Computed values

Compound, Symmetry, Case, Theory, Remark, Direction-averaged hole mass mh (harmonic mean) [m0]
PbZrO2Se, P4/mmm, at 7.5 GPa, GGA-PBEsol, -, 0.157
CdCl2, "R-3m, no. 166", -, PBE+D3(BJ), doubtful, 1.316